GGA-PBEsol gives the (001) surface of Rh in Fm-3m (20.9 Å film) a mean distance to the closest neighbouring atom of 2.661 Å, a z$_{max}$ − z$_{min}$ of the slab's atomic positions of 18.83 Å and a minimum interatomic distance of 2.627 Å.

GGA-PBE gives the D03 Cu$_{3}$Al (110) surface (thickness t = 4.1 Å) a mean distance to the closest neighbouring atom of 2.536 Å, a z$_{max}$ − z$_{min}$ of the slab's atomic positions of 2.301 Å and a minimum interatomic distance of 2.536 Å.

GGA-PBE gives the Sn$_{2}$Si$_{3}$CGe$_{4}$ (010) surface in #8 (thickness t = 7.8 Å) a mean distance to the closest neighbouring atom of 2.264 Å, a z$_{max}$ − z$_{min}$ of the slab's atomic positions of 7.231 Å and a minimum interatomic distance of 1.797 Å.

GGA-PBEsol predicts that the CdCuGe (010) surface in #46 (thickness t = 12.7 Å) has a mean distance to the closest neighbouring atom of 2.607 Å, a z$_{max}$ − z$_{min}$ of the slab's atomic positions of 11.66 Å and a minimum interatomic distance of 2.486 Å.

GGA-PBE predicts that the theta-tantalum nitride (11$\bar{2}$0) surface in #187 (thickness t = 4.4 Å) has a mean distance to the closest neighbouring atom of 2.120 Å, a z$_{max}$ − z$_{min}$ of the slab's atomic positions of 2.788 Å and a minimum interatomic distance of 2.074 Å.

GGA-PBEsol predicts that a (100) surface slab of TaAsP (approximately 12 Å thick, indexed in the ordered unit cell, with Bi on the outermost As sites) has a mean distance to the closest neighbouring atom of 2.568 Å, a z$_{max}$ − z$_{min}$ of the atomic positions of 10.99 Å and a substituent–host nearest-neighbor distance in the film of 3.075 Å.

GGA-PBEsol predicts that the ilmenite-type cobalt titanate (0001) surface (thickness t = 13.8 Å) has a mean distance to the closest neighbouring atom of 1.888 Å, a z$_{max}$ − z$_{min}$ of the slab's atomic positions of 12.10 Å and a minimum interatomic distance of 1.824 Å.

GGA-PBE predicts that the Hf$_{2}$ZrMoC$_{4}$ (010) surface in #12 (thickness t = 8.1 Å) has a mean distance to the closest neighbouring atom of 2.151 Å, a z$_{max}$ − z$_{min}$ of the slab's atomic positions of 6.546 Å and a minimum interatomic distance of 2.022 Å.

PBE+D3(BJ) gives an ultrathin sheet of TaZrS$_{4}$ in #10 (1 layer thick) a mean distance to the closest neighbouring atom of 2.488 Å, a z$_{max}$ − z$_{min}$ of the atomic positions of 3.047 Å, a unit-cell edge length a of 3.469 Å and a unit-cell edge length b of 6.045 Å.

GGA-PBE gives the (100) surface of TiTa2W3 in P2/m (8.4 Å film) a mean distance to the closest neighbouring atom of 2.648 Å, a z$_{max}$ − z$_{min}$ of the slab's atomic positions of 7.084 Å and a minimum interatomic distance of 2.473 Å.

rev-vdW-DF2 predicts that an ultrathin sheet of orthorhombic palladium disulfide (1 layer thick) has a mean distance to the closest neighbouring atom of 2.190 Å, a z$_{max}$ − z$_{min}$ of the atomic positions of 1.318 Å, a unit-cell edge length a of 5.436 Å and a unit-cell edge length b of 5.553 Å.

GGA-PBEsol predicts that the AlBP$_{2}$ (11$\bar{2}$0) surface in #156 (thickness t = 10.5 Å) has a mean distance to the closest neighbouring atom of 2.050 Å, a z$_{max}$ − z$_{min}$ of the slab's atomic positions of 9.618 Å and a minimum interatomic distance of 1.913 Å.

PBE+D3(BJ) predicts that an ultrathin sheet of 1T-tin diselenide in #164 (1 layer thick) has a mean distance to the closest neighbouring atom of 2.727 Å, a z$_{max}$ − z$_{min}$ of the atomic positions of 3.204 Å and a unit-cell edge length a of 3.822 Å.

PBE+D3(BJ) gives an ultrathin sheet of sodium hexachloroniobate in #14 (1 layer thick) a mean distance to the closest neighbouring atom of 2.417 Å, a z$_{max}$ − z$_{min}$ of the atomic positions of 9.373 Å, a unit-cell edge length a of 6.363 Å and a unit-cell edge length b of 6.784 Å.

GGA-PBEsol predicts that an ultrathin sheet of ordered In$_{0.75}$Ga$_{0.25}$Se$_{0.375}$S$_{0.625}$ has a mean distance to the closest neighbouring atom of 2.472 Å, a z$_{max}$ − z$_{min}$ of the atomic positions of 5.312 Å, a unit-cell edge length a of 7.658 Å, a unit-cell edge length b of 13.26 Å, an average nearest-neighbor distance around Se (CN = 3) of 2.565 Å and an average nearest-neighbor distance around S (CN = 3) of 2.492 Å.

GGA-PBEsol gives the dimolybdenum carbide (001) surface in #60 (thickness t = 5.2 Å) a mean distance to the closest neighbouring atom of 2.035 Å, a z$_{max}$ − z$_{min}$ of the slab's atomic positions of 3.324 Å and a minimum interatomic distance of 2.029 Å.

GGA-PBE predicts that the TaNb$_{2}$N$_{3}$ (10$\bar{1}$0) surface in #189 (thickness t = 13.4 Å) has a mean distance to the closest neighbouring atom of 2.147 Å, a z$_{max}$ − z$_{min}$ of the slab's atomic positions of 11.92 Å and a minimum interatomic distance of 2.009 Å.

PBE+D3(BJ) gives an ultrathin sheet of tetradymite-type Sb$_{2}$SeTe$_{2}$ in #166 (3-layer stack) a mean distance to the closest neighbouring atom of 2.978 Å, a z$_{max}$ − z$_{min}$ of the atomic positions of 26.65 Å and an average spacing between neighboring layers of 9.806 Å.

GGA-PBE gives the (11-20) surface of Ti2PBr in P-6m2 (5.1 Å film) a mean distance to the closest neighbouring atom of 2.467 Å, a z$_{max}$ − z$_{min}$ of the slab's atomic positions of 6.303 Å and a minimum interatomic distance of 2.392 Å.

GGA-PBEsol gives the Be$_{2}$GaTi$_{3}$ (10$\bar{1}$0) surface in #164 (thickness t = 14.6 Å) a mean distance to the closest neighbouring atom of 2.460 Å, a z$_{max}$ − z$_{min}$ of the slab's atomic positions of 13.36 Å and a minimum interatomic distance of 2.330 Å.

GGA-PBE predicts that the (010) surface of MoPAs in Cmc21 (11.6 Å film) has a mean distance to the closest neighbouring atom of 2.391 Å, a z$_{max}$ − z$_{min}$ of the slab's atomic positions of 10.57 Å and a minimum interatomic distance of 2.304 Å.

GGA-PBEsol predicts that the Au$_{3}$Zn (111) surface in #221 (thickness t = 9.3 Å) has a mean distance to the closest neighbouring atom of 2.824 Å, a z$_{max}$ − z$_{min}$ of the slab's atomic positions of 7.042 Å and a minimum interatomic distance of 2.813 Å.

GGA-PBE predicts that a (001) surface slab of Fe$_{2}$NiO$_{3}$ (about 13 Å thick, with copper in place of the outermost iron) has a mean distance to the closest neighbouring atom of 2.057 Å, a z$_{max}$ − z$_{min}$ of the atomic positions of 11.37 Å and a substituent–host nearest-neighbor distance in the film of 2.114 Å.

GGA-PBEsol predicts that the CoCu (11$\bar{2}$0) surface in #187 (thickness t = 6.1 Å) has a mean distance to the closest neighbouring atom of 2.357 Å, a z$_{max}$ − z$_{min}$ of the slab's atomic positions of 4.904 Å and a minimum interatomic distance of 2.279 Å.

GGA-PBEsol predicts that the ordered Sc$_{0.5}$Al$_{0.5}$N (10$\bar{1}$0) surface in #166 (thickness t = 3.5 Å) has a mean distance to the closest neighbouring atom of 1.945 Å, a z$_{max}$ − z$_{min}$ of the slab's atomic positions of 2.308 Å and a minimum interatomic distance of 1.877 Å.

GGA-PBEsol gives the (110) surface of Cs2TiCl4Br2 in Imm2 (6.0 Å film) a mean distance to the closest neighbouring atom of 2.635 Å, a z$_{max}$ − z$_{min}$ of the slab's atomic positions of 2.988 Å and a minimum interatomic distance of 2.327 Å.

GGA-PBE gives the GaAl$_{5}$N$_{6}$ (10$\bar{1}$0) surface in #157 (thickness t = 9.4 Å) a mean distance to the closest neighbouring atom of 1.857 Å, a z$_{max}$ − z$_{min}$ of the slab's atomic positions of 7.980 Å and a minimum interatomic distance of 1.792 Å.

r²SCAN predicts that a sheet of TaNbCS2 has a mean distance to the closest neighbouring atom of 2.334 Å, a z$_{max}$ − z$_{min}$ of the atomic positions of 5.594 Å, a unit-cell edge length a of 3.288 Å, a unit-cell edge length b of 5.695 Å, an average nearest-neighbor distance around Nb (CN = 6) of 2.366 Å and an average nearest-neighbor distance around Ta (CN = 6) of 2.361 Å.

PBE+D3(BJ) gives a sheet of SbAsP2 in P1 (1 layer) a mean distance to the closest neighbouring atom of 2.424 Å, a z$_{max}$ − z$_{min}$ of the atomic positions of 2.787 Å, a unit-cell edge length a of 3.732 Å and a unit-cell edge length b of 4.170 Å.

GGA-PBE predicts that the In$_{2}$AlAs$_{3}$ (11$\bar{2}$0) surface in #156 (thickness t = 8.5 Å) has a mean distance to the closest neighbouring atom of 2.558 Å, a z$_{max}$ − z$_{min}$ of the slab's atomic positions of 7.178 Å and a minimum interatomic distance of 2.457 Å.

GGA-PBEsol predicts that a (11$\bar{2}$0) surface slab of ThHg$_{2}$ (about 7 Å thick, with indium in place of the outermost mercury) has a mean distance to the closest neighbouring atom of 3.016 Å, a z$_{max}$ − z$_{min}$ of the atomic positions of 5.272 Å and a substituent–host nearest-neighbor distance in the film of 2.923 Å.

GGA-PBE gives the B20 manganese monosilicide (001) surface (thickness t = 6.8 Å) a mean distance to the closest neighbouring atom of 2.349 Å, a z$_{max}$ − z$_{min}$ of the slab's atomic positions of 5.334 Å and a minimum interatomic distance of 2.328 Å.